At the ωB97M-V/SMD//B3LYP-D4 level, the intermediate in the aqueous oxidation of the Si-Si bond of SiF-Si across the dimer of a nine-atom cage cut from Si(100) and capped with H (a cluster model of silicon) by HO2⁻ (3 further explicit waters, etchant at 1 mol/L, multistep oxidation; at this point: adduct) shows a WBI of the Si–Si bond to the leaving group of 0.72, an IAO charge on the central Si atom of 0.77 e, an intrinsic atomic orbital (IAO) charge of the departing silicon of -0.10 e and a WBI of the newly formed Si–O bond of 0.61.